DFT results

Task: estimate the DFT-r2SCAN result for In₂Ga₅P₂As₅ (space group P1).
Answer: lattice parameter along the a axis 4.048 Å, b lattice parameter 7.015 Å and lattice parameter c 12.17 Å